Computed values

Compound, Space group, Theory, Magnetization M [μ_B/atom]
FeRh4Pt5, Pmmm, DFT (r2SCAN), 0.70
MoCrIr2, Pmm2, DFT (r2SCAN), 0.00
K2PdPtO4, Amm2, DFT (r2SCAN), 0.00
Hg2MnTe3, P3m1, r2SCAN+rVV10, 0.00